Calculated properties

Within r2SCAN meta-GGA, an O atom (neighbours Zn at 2.04 Å (which has 4 O), In at 2.11 Å (4 O), In at 2.16 Å (5 O), In at 2.22 Å (6 O); 3.15 Å from the defect) at an O vacancy (charge +1; the missing O was bonded to 1 In and 2 Ga; nearest metals Ga at 2.2 Å, In at 2.3 Å, Ga at 2.9 Å, In at 2.9 Å and Zn at 3.6 Å) in amorphous InGaZnO4 (remark: a learned potential made the glass; this form is never the stable one in HSE06) is found to have a s-projected atomic spin population (PAW sphere) of 0.005 electrons and a p-orbital spin population in the atom's PAW sphere of 0.053 electrons.